With r2SCAN, we obtain for ZrAuSb2 (Amm2) (remark: elastically unstable) an elastic constant C11 of 135 GPa, an elastic constant C12 of 82.7 GPa, an elastic constant C13 of 93.7 GPa, an elastic constant C22 of 133 GPa, an elastic constant C23 of 60.2 GPa and an elastic constant C33 of 145 GPa.
With r2SCAN, we obtain for Pt6CuSn (P4/mmm) a Bader volume averaged over Pt sites of 16.6 Å3, a Bader volume averaged over Cu sites of 10.1 Å3 and a Bader volume averaged over Sn sites of 13.2 Å3.
With r2SCAN, we obtain for Y8Ge3SeS4 (R-3m) an yttrium 4d density of states at the Fermi energy per eV per yttrium atom of 0.34, a germanium 4s density of states at the Fermi energy per eV per germanium atom of 0.001, a germanium 4p density of states at the Fermi energy per eV per germanium atom of 0.11, a selenium 4p density of states at the Fermi energy per eV per selenium atom of 0.048 and a sulfur 3p density of states at the Fermi energy per eV per sulfur atom of 0.046.
Calculations on YPd4Ga2Al (R-3m) with r2SCAN yield an ε2^inter(3 eV) of 5.9 and an ε2^inter(5 eV) of 6.6.
With r2SCAN, we obtain for La4AgAl (P2_1/m) an ε2^inter(0.5 eV) of 77, an ε2^inter(0.75 eV) of 54, an ε2^inter(1 eV) of 44, an ε2^inter(1.25 eV) of 37, an ε2^inter(1.5 eV) of 30 and an ε2^inter(2 eV) of 22.
Calculations on RbCrSe2 (R3m) with r2SCAN yield a μ_0M_s of 0.35 T.
Calculations on Sr2CaLaIr (P4/mmm) with r2SCAN yield a bare intraband plasma frequency ħω_p of 2.82 eV, a lowest principal unscreened plasma frequency of 2.73 eV, a lowest plasmon energy of 7.18 eV, a −Re(ε)/Im(ε) at a wavelength of 633 nm of 0.14, a total solar absorptance of an opaque surface of 43 % and a VLT (10 nm film) of 38 %.
With r2SCAN, we obtain for Ir2PdZn9 (P4/mmm) an average Ir Bader charge of -1.02 e, an average Pd Bader charge of -0.61 e and an average Zn Bader charge of 0.29 e.
With r2SCAN, we obtain for LiPb2IO6 (C2/m) a nearest-neighbour bond length d(I–O) of 1.88 Å, a nearest-neighbour bond length d(Li–O) of 2.14 Å and a nearest-neighbour bond length d(Pb–O) of 2.63 Å.
Calculations on BaAlRuO6 (P312) with r2SCAN yield a formation energy from the elements of -2.0 eV per atom.
With r2SCAN+rVV10 shifted to the HSE06 gap, we obtain for K2ZrSe2S (C2/c) a n (λ = 589 nm, E nearly ⊥ bc) of 2.26, a b-axis refractive index at 589 nm of 2.27 and a refractive index at 3° from [001] at a wavelength of 589 nm of 2.75.
With r2SCAN+U+rVV10, we obtain for Rb2Cu3PaCl12 (C2/m) a copper 3d density of states at the Fermi energy per eV per copper atom of 0.24, a protactinium 6d density of states at the Fermi energy per eV per protactinium atom of 0.001, a protactinium 5f density of states at the Fermi energy per eV per protactinium atom of 0.034 and a chlorine 3p density of states at the Fermi energy per eV per chlorine atom of 0.044.
With r2SCAN+U, we obtain for V2MoSiO6 (P1) a valence band effective density of states Nv at room temperature of 1.3e+20 cm⁻³, a valence-band separation Ev1 − Ev2 within the VBM spin channel of 0.11 eV and a magnitude of the VBM offset between spin channels of 1.48 eV.
With r2SCAN+U, we obtain for Sr3MnSn2O9 (P-3m1) an E_hull of 42 meV per atom, a density of 6.17 g/cm3 and a ΔEf with SOC of -2.518 eV per atom.
Calculations on Mg2NiAuN (P4/mmm) with r2SCAN yield a ρλ along the worst axis of 42.5 ×10⁻¹⁶ Ω m².
With r2SCAN, we obtain for Sc4CoGe8 (Pmm2) a formation energy from the elements of -0.5 eV per atom.
Calculations on Na2CaGe6O14 (C2) with r2SCAN yield a splitting of the top two valence bands of 0.01 eV.
With r2SCAN, we obtain for Ca3IrAg (Fmmm) an average Ca Bader charge of 1.26 e, an average Ir Bader charge of -2.23 e and an average Ag Bader charge of -1.54 e.
Calculations on V5CAs3 (P6_3/mcm) with r2SCAN yield a ρλ along the worst axis of 28.6 ×10⁻¹⁶ Ω m².
Calculations on Na3Li3Cr2F12 garnet with r2SCAN+U shifted to the HSE06 gap yield a long-wavelength limit of the optical refractive index n∞ of 1.42, an electronic part of the relative permittivity (εel) of 2.02, a refractive index at a wavelength of 589 nm of 1.43, an Abbe number of 78, a direct optical absorption onset E_onset at 1 μm⁻¹ of 6.14 eV and a theoretical E_onset − Eg of 0.12 eV.
With r2SCAN, we obtain for V3SiC (Pnma) an ε1 at 633 nm of 1.2 and an Im(ε) at 633 nm of 23.
With r2SCAN, we obtain for Ti2AuIn (Pmmm) a volume of 18 Å^3/atom.
Calculations on Li6TeS2 (I4/mmm) with r2SCAN yield a Bader volume averaged over Li sites of 3.7 Å3, a Bader volume averaged over Te sites of 53.6 Å3 and a Bader volume averaged over S sites of 41.8 Å3.
With r2SCAN+U, we obtain for elpasolite Cs2KCrF6 an EFG Vzz (Cs) of 0.00 ×10²¹ V/m², an EFG Vzz (K) of 0.00 ×10²¹ V/m², an EFG Vzz (Cr) of 0.00 ×10²¹ V/m², an EFG Vzz (F) of 7.42 ×10²¹ V/m² and a η of the EFG at F of 0.00.
Calculations on Ba3Sr7 (Amm2) with r2SCAN yield a density of 2.87 g/cm3.
With r2SCAN+rVV10 shifted to the HSE06 gap, we obtain for C12H12Br4N2O4 (C2/c) a long-wavelength limit of the optical refractive index n∞ of 1.77, an electronic part of the relative permittivity (εel) of 3.14, a refractive index at a wavelength of 589 nm of 1.81, a double refraction at long wavelengths of 0.093, a double refraction for 589 nm light of 0.102 and an Abbe number of 31.
With r2SCAN+rVV10, we obtain for SI2O6 (C2/c) an electron effective mass along the b axis of 0.49 mₑ, an electron m* at 7° relative to the a axis of 0.69 mₑ and an electron effective mass at 7° from c* of 4.7 mₑ.
Calculations on Sc2AlSnC (P4/mmm) with r2SCAN yield an EFG Vzz (Sc) of -8.69 ×10²¹ V/m², a η of the EFG at Sc of 0.12, a magnitude of CQ(Sc) of 46.2 MHz, a highest Sc NQR frequency of 9.89 MHz, an EFG Vzz (Al) of -4.93 ×10²¹ V/m² and a η of the EFG at Al of 0.00.
With r2SCAN, we obtain for SrZrTiIr2 (I-4m2) a ρλ along the worst axis of 21.7 ×10⁻¹⁶ Ω m².
Calculations on Ti5RuPd4 (P4/mmm) with r2SCAN yield an ε1 at 633 nm of 0.95 and an Im(ε) at 633 nm of 14.
With r2SCAN+rVV10, we obtain for Rb2LiRuBr6 (C2/m) a volume of 29 Å^3/atom.
With r2SCAN+rVV10, we obtain for BiCuS2 (R-3m) a hole eff. mass (ab plane) of 1.6 mₑ and a hole effective mass along the c axis of 0.48 mₑ.